With DFT-r2SCAN, we obtain for ZnO (space group P63mc) with 1.39% Lu occupancy of the Zn sites (5.9×10²⁰ Lu atoms per cm³) (periodic neutral impurities, r2SCAN lattice of the undoped host) (remark: the same calculation in HSE06 missed its lab check) a change from spin-orbit coupling in the optical effective mass (undoped host with as many electrons in rigid bands) of 0.0 %. With DFT-r2SCAN, we obtain for Mg-substituted AlP (F-43m, 3.12% Mg occupancy on the Al site, 7.6×10²⁰ cm⁻³) (periodic neutral impurities, r2SCAN lattice of the undoped host) (remark: the same calculation in HSE06 missed its lab check) a change from spin-orbit coupling in the optical effective mass (undoped host with as many holes in rigid bands) of 5 %. Calculations on Te-substituted AlP (F-43m, 3.12% Te occupancy on the P site, 7.6×10²⁰ cm⁻³) (periodic neutral impurities, r2SCAN lattice of the undoped host) with DFT-r2SCAN (remark: the same calculation in HSE06 missed its lab check) yield a change from spin-orbit coupling in the optical effective mass (undoped host with as many electrons in rigid bands) of 0.0 %. Calculations on AlN (space group P63mc) with 1.39% O occupancy of the N sites (6.7×10²⁰ O atoms per cm³) (periodic neutral impurities, r2SCAN lattice of the undoped host) with DFT-r2SCAN (remark: the same calculation in HSE06 missed its lab check) yield a change from spin-orbit coupling in the optical effective mass (undoped host with as many electrons in rigid bands) of 0.0 %.